| crystal | space group | method | bulk modulus B [GPa] |
|---|---|---|---|
| AgPd$_{6}$Pt | #225 | HSE06 | 175 |
| CdRb$_{2}$F$_{2}$Cl$_{2}$ | #139 | HSE06 | 25 |
| Au$_{2}$GeSe$_{2}$Te | #44 | PET-OMAD-S (machine-learned potential) | 63 |
| cobalt monoselenide (CoSe) | #194 | PBEsol | 157 |
| SbSe$_{2}$S$_{3}$F | #1 | PET-MAD-S 1.6+D3(BJ) (machine-learned potential) | 14 |
| MnSrCs$_{2}$Br$_{6}$ | #225 | MACE-MPA-0 (machine-learned potential) | 22 |
| BiLaCs$_{2}$Se$_{4}$ | #10 | PBEsol | 35 |
| InMg5 | P4/mmm | PET-OMAD-S (machine-learned potential) | 40 |